First-principles data

Calculations on C5H13NO (P212121) with r2SCAN+rVV10 yield an electrons per atom (filled shells, C 2p) of 3.0, a band centre from the valence band top (filled shells, C 2p) of -4.20 eV, an electrons per atom (filled shells, H 1s) of 0.7, a band centre from the valence band top (filled shells, H 1s) of -4.84 eV, an electrons per atom (filled shells, O 2p) of 4.8 and a band centre from the valence band top (filled shells, O 2p) of -2.97 eV. With r2SCAN, we obtain for TaWMo₆ (P4/mmm) a resistivity times mean free path along worst axis of 11.7 ×10⁻¹⁶ Ω m².